Computed values

According to binary-encounter-Bethe (BEB) theory on G0W0 levels//ωB97X-D3(BJ), gaseous TeH(CF3) (name: hydrido(trifluoromethyl)tellurium) (remark: this method missed its lab check) has a maximum total electron-impact ionization cross section of 9.96 Å².
According to binary-encounter-Bethe (BEB) theory on Hartree-Fock orbitals with an ωB97M-V threshold, gaseous SiBr(NMe2) (name: bromo(dimethylamido)silicon) (remark: this method missed its lab check) has a maximum total electron-impact ionization cross section of 14.7 Å².
According to binary-encounter-Bethe (BEB) theory on G0W0 levels//ωB97X-D3(BJ), gaseous TeO2Cl (name: chlorodioxotellurium) (remark: this method missed its lab check) has a maximum total electron-impact ionization cross section of 10.5 Å².
At the binary-encounter-Bethe (BEB) theory on G0W0 levels//ωB97X-D3(BJ) level, gaseous BMe(OiPr) (name: isopropoxo(methyl)boron) (remark: this method missed its lab check) shows a maximum total electron-impact ionization cross section of 15.5 Å².